Computed values

formula & space group & system & functional & remark & top optical phonon [cm⁻¹] \\
\hline
ordered GaP$_{0.25}$Sb$_{0.75}$ & Cm & -2.4% equibiaxial strain in (001), other strain components zero & GGA-PBEsol & without LO-TO splitting & 340 \\
Hg5 Mg2 S7 & R3m & +4.5% [0001]/[1-100] shear strain & HSE06 & without LO-TO splitting & 380 \\
K2NaZnF6 & I4/m & - & GGA-PBEsol & without LO-TO splitting & 463 \\
Ga2 Mg1 O6 Sn1 & R3 & - & r2SCAN+D3(BJ) & without LO-TO splitting & 685 \\
Pd3Sn & Pmmn & on the lattice of Cu3Sn & PET-OMAD-S (machine-learned potential) & without LO-TO splitting & 309 \\
Ag4 Ba3 S6 Sr1 & Cm & - & GGA-PBEsol & without LO-TO splitting & 270 \\
Hf1 Mo1 Ta1 W1 & F-43m & - & PET-OMAD-S (machine-learned potential) & without LO-TO splitting & 197 \\
Ca1 Na1 Sb1 & F-43m & - & GGA-PBEsol & without LO-TO splitting & 174 \\
Eu1 H1 O1 & R-3m & - & GGA-PBEsol & without LO-TO splitting & 926 \\
Y5Ge & C2/m & - & r²SCAN & without LO-TO splitting & 217 \\
In7Sn2 & P-31m & - & HSE06 & without LO-TO splitting & 103 \\
As1 In6 N2 P2 Sb1 & P1 & - & MACE-MPA-0 (machine-learned potential) & without LO-TO splitting & 462 \\
Hg3 Mg1 Se1 Te3 & R3m & +1.6% equibiaxial strain in (0001), other strain components zero & PET-OMat-S (machine-learned potential) & without LO-TO splitting & 239 \\
NaInGeO4 & I-4 & - & MACE-MPA-0 (machine-learned potential) & without LO-TO splitting & 738 \\
Hf1 Pt1 Se6 Zr1 & P3m1 & - & r2SCAN+D3(BJ) & without LO-TO splitting & 268 \\
Na2TeI6 & P-31m & - & rVV10 & without LO-TO splitting & 170 \\